First-principles data

compound; space group; system; theory; remark; result
Br1 K1 O3; R3m; +3.6% biaxial strain in the (0001) plane, other dimensions held; HSE06@PBE; doubtful: the step to a band edge, which was taken from another method's bands, may not hold here; computed smallest direct gap 5.521 eV
Al1 In2 P2 Sb1; I-4m2; -; DFT-PBEsol; -; electron effective mass 0.06 m_e
barium antimonate (BaSb2O6); P-31m; -; DFT (LDA); -; electron effective mass 0.42 m_e
Ga4 N3 P1; P-43m; -; DFT-PBEsol; -; "shear modulus (Hill average) 81.67 GPa; Young's modulus (Hill average) 206.7 GPa; highest zone-centre vibration of the computed cell 551.1 cm⁻¹; energy of mixing from GaP and GaN in the F-43m structure 206.6 meV/atom; Poisson's ratio (Hill average) 0.265; Vickers hardness (empirical estimate) 12.33 GPa"
ZrPtGe; F-43m; -; DFT-PBEsol; -; electron effective mass 1.12 m_e
Pb1 Zn2; Fm-3m; -; WC; -; lowest optical phonon at the zone centre (negative if imaginary) 70.30 cm⁻¹
Na1 O2 Tl1; R-3m; -2% biaxial strain in the (0001) plane; PBE0@PBE; -; computed band gap 2.54 eV
antifluorite sodium selenide; -; at 1 GPa; GW (G0W0 from PBEsol); -; computed smallest direct gap 3.782 eV
RuAgCu2; I-4m2; -; MACE-MPA-0 (machine-learned potential); -; lowest optical phonon at the zone centre (negative if imaginary) 132.2 cm⁻¹
Al2 Ga1 N3; I4/mmm; -1.5% biaxial strain in the (100) plane; DFT-PBEsol; -; bulk modulus 281 GPa
alpha-lithium aluminate; -; +2.25% shear strain between [0001] and [1-100]; HSE06@PBE; -; computed smallest direct gap 8.345 eV
niobium iron antimonide (NbFeSb); F-43m; at 3 GPa; DFT-PBEsol; -; bulk modulus 198 GPa